At the DFT (r2SCAN) level, NiAl (Pm-3m) (in tension along [111], other stresses relaxed) (remark: past the first instability in r2SCAN) shows a stored elastic energy at 15% elongation of 163.7 meV per atom, a stored elastic energy at 17.5% elongation of 205.7 meV per atom, a stored elastic energy at 20% elongation of 248.4 meV per atom, a stored elastic energy at 22.5% elongation of 291.3 meV per atom, a stored elastic energy at 25% elongation of 334.2 meV per atom and a stored elastic energy at 27.5% elongation of 376.6 meV per atom.